[r²SCAN+U fit to orders] galaxite (manganese aluminate), transition: Néel: mean-field Néel temperature by the fit to orders = 99 K, Curie-Weiss temperature by the fit to orders = -120 K, magnon bandwidth by the fit to orders = 10 meV, magnon speed by the fit to orders = 3.1 km/s [experiment: Curie-Weiss temperature -156 K (cubic)]